| formula | symmetry | case | functional | E$_{surf}$ [J/m^2] |
|---|---|---|---|---|
| Y$_2$LuScO$_6$ | P-6m2 | (11-20) surface, 7.2 Å film | MACE-MPA-0 (machine-learned potential) | 1.2 |